- ordered Mg0.5Zn0.5Ag [Fm-3m], (100) slab, half a plane of Ag termination above MgZn: DFT-r2SCAN tensile surface stress averaged over directions 0.5 N/m
- CuTiSn2S5 [Cmc2_1], (010) slab, S termination above S and Cu: r2SCAN+rVV10 tensile surface stress averaged over directions -0.8 N/m